| Crystal | Symmetry | Theory | Enthalpy of formation [eV per atom] |
|---|---|---|---|
| YThB4 | Immm, no. 71 | r2SCAN meta-GGA | -0.5 |
| AgCuS (silver copper sulfide) | Pnma, no. 62 | r2SCAN meta-GGA | -0.1 |